YHfNi (No. 129) was studied in MACE-MPA-0 (machine-learned potential), where its formation energy equals -0.33 eV atom⁻¹.
Within PET-MAD-S 1.6 (machine-learned potential), Cd2Hg8SeS3Te6 (Pm) is found to have a compression modulus of 41 GPa.
Within r²SCAN+SOC, the (010) face of NbPtSi (No. 62) (7.6 Å film) (remark: doubtful: it includes the strain energy of another functional's geometry) is found to have a specific surface energy of 2.44 J/m2.
Within PBEsol+DMFT, a Fe atom occupying an In lattice site in Ti₃InN (No. 221) (1 in 8) is found to have a largest paramagnetic-state d-shell local moment at long times of 1.993 μ_B and a largest instantaneous d-shell magnetic moment of 2.440 μ_B.
Within vdW-DF3-opt2, a neutral Sb-on-Au antisite in Au₂Ga₂Sb (No. 194) (30-atom cell) is found to have a DOS near EF (about ±0.4 eV) of 0.354 states/eV per atom.
Within r2SCAN meta-GGA, a neutral Sn-on-Ga antisite in Fe₃GaSn₂ (No. 191) (36-atom cell) (remark: doubtful) is found to have a total magnetic moment per cell of 0.112 μ_B and a largest local magnetic moment (spin contribution) of 2.510 μ_B.
Within r2SCAN meta-GGA, the (110) face of YAgCu (No. 107) (12.5 Å film) is found to have a DOS near EF (about ±0.2 eV) of 0.548 states/eV per atom.
Within SOGGA, Ba2PbF6 (Immm) is found to have an average volume per atom of 18.4 A^3/atom.
Within DFT (PBEsol), Sb substituting for S (site 2 of 2) in 4H-ZnS (P63mc) (1 in 16) is found to have a substitutional energy of 3.14 eV.
PtSSe (P-3m1) was studied in rVV10, where its DOS near EF (about ±0.4 eV) equals 0.257 states/eV per atom.
The (11-20) face of Ca₂Mg₂Cu (No. 166) (7.8 Å film) was studied in HSE06 hybrid DFT, where its DOS near EF (about ±0.2 eV) equals 0.689 states/eV per atom.
ScSe (P-6m2) was studied in rev-vdW-DF2 (remark: doubtful: it includes the strain energy of another functional's geometry), where its formation energy equals -1.59 eV atom⁻¹.
The (100) face of RhAg₂F₈ (No. 12) (14.5 Å film) was studied in HSE06 hybrid DFT, where its electron work function equals 7.65 eV.
A Zn atom occupying a Pd lattice site (4-fold site) in La₂Pd₃IrSn₄ (No. 21) (1 in 9) was studied in SevenNet-0 (machine-learned potential), where its substitutional energy equals 0.83 eV.
Within r²SCAN+D3(BJ)-ATM, B substituting for C (next to 2 Hf, 3 Ta and 1 V) in HfTa4VC4 (P2/m) (1 in 16) is found to have a substitutional energy of 0.68 eV.
The (110) face of NiCuAl₂ (No. 225) (4.1 Å film) was studied in DFT (PBEsol), where its specific surface energy equals 1.50 J/m2.